According to PBE, ordered FeGe₀.₂₅Si₀.₇₅ in #146 ((0001) biaxial strain, ε = +2%) has a lattice constant a of 6.495 Å, a lattice constant c of 7.774 Å, a density of 6.670 g/cm³, a mean distance to the nearest neighbour of 2.317 Å, a shortest distance from Si to its first shell of neighbours of 2.316 Å and a longest distance from Si to its first shell of neighbours of 2.847 Å. At the PBE+U level, Mg2Co2Nb2O9 in P-3c1 shows a lattice constant a of 5.227 Å and a lattice constant c of 14.17 Å. At the r2SCAN level, Sc₃InAl₂N₆ in #5 (-3% [001] uniaxial strain) shows a lattice constant a of 5.382 Å, a lattice constant b of 9.365 Å, a lattice constant c of 5.244 Å, a density of 5.137 g/cm³, a mean distance to the nearest neighbour of 2.103 Å and a shortest distance from Al to its first shell of neighbours of 2.025 Å. According to PBEsol, ordered Ga₀.₂₅Al₀.₇₅As₀.₂₅Sb₀.₇₅ in #8 has a lattice constant a of 14.15 Å, a lattice constant b of 4.273 Å, a lattice constant c of 7.392 Å, a density of 4.461 g/cm³, a mean distance to the nearest neighbour of 2.566 Å and a β of the conventional cell of 100.1 °. At the PBEsol level, MnFe₃ in #25 ((010) biaxial strain, ε = +1.6%) shows a lattice constant a of 2.477 Å, a lattice constant b of 3.827 Å, a lattice constant c of 4.285 Å, a density of 9.095 g/cm³, a mean distance to the nearest neighbour of 2.386 Å and a shortest distance from Mn to its first shell of neighbours of 2.386 Å. At the PBEsol level, MnGa₂SiO₆ in #187 (under 3 GPa pressure) shows a lattice constant a of 3.138 Å, a lattice constant c of 11.98 Å, a density of 5.177 g/cm³, a mean distance to the nearest neighbour of 1.839 Å, a shortest distance from Si to its first shell of neighbours of 1.706 Å and a longest distance from Si to its first shell of neighbours of 1.812 Å. According to PBE, ordered Si₀.₅Ge₀.₅ in #6 has a lattice constant a of 6.522 Å, a lattice constant b of 3.953 Å, a lattice constant c of 6.846 Å, a density of 3.790 g/cm³, a mean distance to the nearest neighbour of 2.410 Å and a β of the conventional cell of 90.03 °. At the PBEsol level, IrPt₂NiSi₄ in #6 ((010) biaxial strain, ε = -0.5%) shows a lattice constant a of 5.354 Å, a lattice constant b of 3.529 Å, a lattice constant c of 5.867 Å, a density of 11.29 g/cm³, a mean distance to the nearest neighbour of 2.364 Å and a shortest distance from Pt to its first shell of neighbours of 2.404 Å. According to LDA, Y2InN3 in P-3m1 (-2% uniaxial strain along [0001]) has a lattice constant a of 3.396 Å, a lattice constant c of 15.95 Å, a density of 6.976 g/cm³, a mean distance to the nearest neighbour of 2.363 Å, a shortest distance from Y to its first shell of neighbours of 2.348 Å and a longest distance from Y to its first shell of neighbours of 2.398 Å. According to PBE, Pb₂FeTaO₆ (lead iron tantalate) in #25 ((010) biaxial strain, ε = +2%) (remark: not the ground state) has a lattice constant a of 4.061 Å, a lattice constant b of 8.129 Å, a lattice constant c of 4.148 Å, a density of 9.062 g/cm³, a mean distance to the nearest neighbour of 2.042 Å and a shortest distance from Pb to its first shell of neighbours of 2.434 Å. According to PBEsol, BaBrI in #216 (under 4 GPa pressure) has a lattice constant a of 7.620 Å, a density of 5.167 g/cm³ and a mean distance to the nearest neighbour of 3.299 Å. Measurements on BaBrI (Pnma) find a density of 5.2 g/cm³ (single crystal, Eu-doped). At the PBE level, ordered NiPtGe₀.₅Si₁.₅ in #6 (-1.6% [010] uniaxial strain) shows a lattice constant a of 5.476 Å, a lattice constant b of 3.484 Å, a lattice constant c of 5.964 Å, a density of 9.696 g/cm³, a mean distance to the nearest neighbour of 2.378 Å and a shortest distance from Si to its first shell of neighbours of 2.355 Å. According to rev-vdW-DF2, Mo2S2SeTe in P3m1 has a lattice constant a of 3.291 Å, a lattice constant c of 12.96 Å, a density of 6.316 g/cm³ and a mean distance to the nearest neighbour of 2.493 Å. According to PBEsol, Ca₃PbS in #221 (under 1 GPa pressure) has a lattice constant a of 5.230 Å, a density of 4.173 g/cm³, a mean distance to the nearest neighbour of 2.832 Å and a mean distance from the S site to its 6 nearest neighbours of 2.615 Å. At the PBEsol level, ordered Ge₀.₇₅Si₀.₂₅O₂ in #12 (+1.5% [100] uniaxial strain) shows a lattice constant a of 8.855 Å, a lattice constant b of 5.658 Å, a lattice constant c of 4.348 Å, a density of 5.702 g/cm³, a mean distance to the nearest neighbour of 1.829 Å and a shortest distance from O to its first shell of neighbours of 1.786 Å. At the PBE level, ordered Ta₀.₂Nb₀.₈C in #166 ((0001) biaxial strain, ε = +1.5%) shows a lattice constant a of 3.216 Å, a lattice constant c of 38.42 Å, a density of 8.866 g/cm³, a mean distance to the nearest neighbour of 2.251 Å, a shortest distance from C to its first shell of neighbours of 2.247 Å and a longest distance from C to its first shell of neighbours of 2.268 Å. At the PBE level, K2HgTiTe4 in I-42m (-3% biaxial strain in the (001) plane) shows a lattice constant a of 8.592 Å, a lattice constant c of 7.181 Å, a density of 5.244 g/cm³, a mean distance to the nearest neighbour of 2.915 Å, a shortest distance from K to its first shell of neighbours of 3.559 Å and a longest distance from K to its first shell of neighbours of 3.741 Å. According to rev-vdW-DF2, PbCuO₂ in #129 ((001) biaxial strain, ε = +0.8%) has a lattice constant a of 3.893 Å, a lattice constant c of 8.475 Å, a density of 7.829 g/cm³, a mean distance to the nearest neighbour of 2.066 Å, a shortest distance from Pb to its first shell of neighbours of 2.325 Å and a longest distance from Pb to its first shell of neighbours of 2.325 Å. At the r2SCAN level, ZnSnO₂ in #74 (under 4 GPa pressure) shows a lattice constant a of 5.395 Å, a lattice constant b of 5.499 Å, a lattice constant c of 8.256 Å, a density of 5.860 g/cm³, a mean distance to the nearest neighbour of 2.045 Å and a shortest distance from Sn to its first shell of neighbours of 2.190 Å. At the PBE level, Hf₃Zr₂C₂N₃ in #8 ((100) biaxial strain, ε = +1.5%) shows a lattice constant a of 10.76 Å, a lattice constant b of 3.307 Å, a lattice constant c of 8.110 Å, a density of 10.42 g/cm³, a mean distance to the nearest neighbour of 2.287 Å and a shortest distance from Zr to its first shell of neighbours of 2.307 Å. At the PBEsol level, AlGe2TaO6 in Fm-3m (at 2.5 GPa) shows a lattice constant a of 7.623 Å, a density of 6.737 g/cm³, a mean distance to the nearest neighbour of 2.034 Å, a shortest distance from Al to its first shell of neighbours of 1.856 Å, a longest distance from Al to its first shell of neighbours of 1.856 Å and a change in volume of -1.218 %. According to PBEsol, GeSi₂N₄ in #6 (under 10 GPa pressure) has a lattice constant a of 7.632 Å, a lattice constant b of 2.930 Å, a lattice constant c of 7.660 Å, a density of 4.125 g/cm³ and a mean distance to the nearest neighbour of 1.733 Å. According to PBEsol, TiRuO₄ in #14 (under 10 GPa pressure) has a lattice constant a of 4.785 Å, a lattice constant b of 4.777 Å, a lattice constant c of 4.819 Å, a density of 6.420 g/cm³, a mean distance to the nearest neighbour of 1.945 Å and a shortest distance from Ti to its first shell of neighbours of 1.945 Å. According to LDA, ZrGe₃O₈ in #12 (under 6 GPa pressure) has a lattice constant a of 8.811 Å, a lattice constant b of 5.961 Å, a lattice constant c of 4.465 Å, a density of 6.193 g/cm³, a mean distance to the nearest neighbour of 1.880 Å and a mean distance from the Ge site to its 6 nearest neighbours of 1.887 Å.